{"formula": "RbCu4PoS2", "sg": "P4mm", "xc": "r2SCAN", "mass density [g/cm^3]": 6.22, "decomposition energy (negative if stable) [meV atom⁻¹]": 69, "cohesive energy [eV atom⁻¹]": 3.44, "D(EF) [per eV per atom]": 0.19}